Simulation summary

- tetragonal Na$_2$BaSiS$_4$ in I$\bar{4}$2m, tetragonal: DFT (r2SCAN) total magnetic moment per atom 0.00 μB/atom
- Ir2Si in Pnma: DFT (r2SCAN) total magnetic moment per atom 0.00 μB/atom